Calculated properties

ordered TiS₁.₅Se₀.₅ (Pm) by DFT (LDA) (remark: doubtful: it includes the strain energy of another functional's geometry) => formation energy -1.36 eV/atom
AlCNbZr (P6̄m2) by DFT-HSE06 => calculated band gap 0.00 eV
ordered CaI₀.₅Cl₁.₅ (Cm) by HSE06+D3(BJ) => formation energy -2.54 eV/atom
Cu₂HfSc₃ (P4/mmm) by DFT-PBEsol => resistivity times mean free path, ρλ (in the basal plane) 10.69 10⁻¹⁶ Ω m², resistivity times mean free path, ρλ (along c) 20.11 10⁻¹⁶ Ω m², Poisson's ratio (Hill average) 0.284, longitudinal speed of sound in a polycrystal 4.783 km/s, transverse speed of sound in a polycrystal 2.626 km/s, elastic Debye temperature 330.2 K